Simulation summary

crystal, system, theory, remark, IAO partial charge on O in the ground state [e]
SiO2-on-silicon system with (111) substrate orientation, "O atom (bonded to 2 Si at 1.62 to 1.65 Å with an angle of 137°; 3.8 Å from the defect's centre; 0.5 Å into the amorphous SiO2 from the interface) at a Si dangling bond (backed by three Si, a centre of the Pb family) (charge +1; 1.5 Å into the Si from the interface) in a stack", HSE06, one small model of the interface, -0.90
HfO2/SiO2 on Si(001), O atom (bonded to 2 Si at 1.62 to 1.63 Å with an angle of 139°; 2.9 Å from the defect's centre; 0.7 Å into the amorphous SiO2 from the Si/SiO2 interface at the channel's upper face) at a Si dangling bond (backed by two Si and one O) with added SH (charge 0; at the Si/SiO2 interface at the channel's upper face) in a stack, HSE06, one small model of the interface, -0.92
amorphous SiO2 with an orthorhombic Hf0.5Zr0.5O2(100) overlayer, "O atom (bonded to 1 Si at 1.62 Å, 1 Hf at 2.10 Å and 1 Zr at 2.42 Å; 3.1 Å from the defect's centre; at the interface) at an O vacancy with added 2 H (charge 0; 0.9 Å into the orthorhombic Hf0.5Zr0.5O2 from the interface) in a stack", HSE06, one small model of the interface; the alloy is an ordered stand-in, -0.86
a-Al2O3 on a-In3GaZn2O8, O atom (bonded to 3 Al at 1.77 to 1.81 Å; 2.7 Å from the defect's centre; 1.1 Å into the amorphous Al2O3 from the interface) at an O vacancy (charge +2; 1.1 Å into the amorphous In3GaZn2O8 from the interface) in a stack, HSE06, one small model of the interface; includes a wider rearrangement of the stack, -0.89
amorphous HfO2 on amorphous InGa3Zn2O8, O atom (bonded to 1 H at 0.97 Å and 2 Ga at 1.83 to 1.99 Å; bonded to the added H; 3.1 Å into the amorphous InGa3Zn2O8 from the interface) at Sn on Ga's site with added H (charge +2; 2.3 Å into the amorphous InGa3Zn2O8 from the interface) in a stack, HSE06, one small model of the interface; includes a wider rearrangement of the stack; atoms move off their sites, -0.71
a-HfO2 on a-Al2O3, O atom (bonded to 2 Al at 1.74 to 1.76 Å with an angle of 112°; 3.4 Å from the defect's centre; 4.8 Å into the amorphous Al2O3 from the other interface) at an O vacancy (charge 0; 5.1 Å into the amorphous Al2O3 from the interface) in a stack, HSE06, one small model of the interface, -0.90
a-ZrO2 on a-Al2O3, O atom (bonded to 4 Al at 1.75 to 2.22 Å; 3.0 Å from the defect's centre; 2.2 Å into the amorphous Al2O3 from the interface) at an O vacancy (charge +2; 3.0 Å into the amorphous Al2O3 from the interface) in a stack, HSE06, one small model of the interface; includes a wider rearrangement of the stack, -0.86
a-Al2O3 on a-InGaZnO4, "O atom (bonded to 1 Al at 1.76 Å, 1 Ga at 1.81 Å and 1 Zn at 2.04 Å; 4.7 Å from the defect's centre; 0.1 Å into the amorphous InGaZnO4 from the interface) at an O vacancy (charge 0; 0.2 Å into the amorphous InGaZnO4 from the interface) in a stack", HSE06, one small model of the interface, -0.95